Calculations on RhCo<sub>5</sub>Ni<sub>2</sub> (100) in Pmmn (4.0 Å thin film) with r²SCAN (remark: doubtful: it includes the strain energy of another functional's geometry) yield a surface energy of 2.15 J/m².
With r2SCAN+D3(BJ), we obtain for ScInAl (11-20) in P-6m2 (7.0 Å thin film) a surface energy of 1.21 J/m².
With PBEsol, we obtain for AgCu<sub>6</sub> (110) in Immm (6.3 Å thin film) a surface energy of 1.47 J/m².
Calculations on AuAg<sub>8</sub> (110) in I4/mmm (18.2 Å thin film) with EAM (force field) yield a surface energy of 0.91 J/m².
Calculations on GdSeO<sub>3</sub>Cl (010) in Pnma (10.5 Å thin film) with PBEsol yield a surface energy of 0.39 J/m².
Calculations on Sr<sub>2</sub>IrNiO<sub>6</sub> (100) in I4/m (8.2 Å thin film) with LDA (remark: doubtful: it includes the strain energy of another functional's geometry) yield a surface energy of 1.45 J/m².
Calculations on Sr<sub>2</sub>BiF<sub>2</sub> (101) in I4/mmm (15.5 Å thin film) with SOGGA (remark: doubtful: it includes the strain energy of another functional's geometry) yield a surface energy of 0.63 J/m².
With HSE06, we obtain for the (10-10) surface of ScV2B6 in P6/mmm (4.5 Å film) (remark: doubtful: it includes the strain energy of another functional's geometry) a surface energy of 4.36 J/m².
With SevenNet-l3i5 (machine-learned potential), we obtain for the (100) surface of CrBO4 in I-4 (4.6 Å film) a surface energy of 0.31 J/m².
Calculations on the (010) surface of Y4AlSe2 in Cmcm (13.2 Å film) with HSE06 (remark: doubtful: it includes the strain energy of another functional's geometry) yield a surface energy of 0.97 J/m².
Calculations on ordered PbS<sub>0.2</sub>Se<sub>0.4</sub>Te<sub>0.4</sub> (010) in C2/m (4.4 Å thin film) with PBEsol yield a surface energy of 0.26 J/m².
Calculations on YZr<sub>4</sub>Ru<sub>5</sub> (110) in P4/mmm (9.2 Å thin film) with HSE06 (remark: doubtful: it includes the strain energy of another functional's geometry) yield a surface energy of 2.37 J/m².
Calculations on WFe<sub>2</sub>Al (110) in P4/mmm (4.0 Å thin film) with HSE06 (remark: doubtful: it includes the strain energy of another functional's geometry) yield a surface energy of 1.22 J/m².
With SevenNet-l3i5 (machine-learned potential), we obtain for the (0001) surface of NbRu3 in P63/mmc (6.5 Å film) a surface energy of 1.80 J/m².
Calculations on Ti<sub>4</sub>MoIr<sub>3</sub> (100) in I4/mmm (10.9 Å thin film) with r2SCAN+SOC (remark: doubtful: it includes the strain energy of another functional's geometry) yield a surface energy of 2.38 J/m².
With GAM, we obtain for HfNbAg (001) in P4/nmm (9.6 Å thin film) a surface energy of 3.46 J/m².